Computed values

r2SCAN+rVV10 predicts that a loss peak (mostly the O-H stretch of OH bonded to Hf) in the infrared difference spectrum (after less before, reacting groups only, field normal to the surface, 20 cm-1 line width) of the step OH* + EtSH → SEt* + H2O on hydroxylated monoclinic HfO2(-111) with terminal and bridging OH densities of 2.3 and 2.3 nm⁻² respectively (1.3 nm² surface cell) (remark: not checked against measurements; the product may have lower forms) has an infrared (IR) absorption intensity lost per simulation cell, as for one line of the same height of 13 km/mol.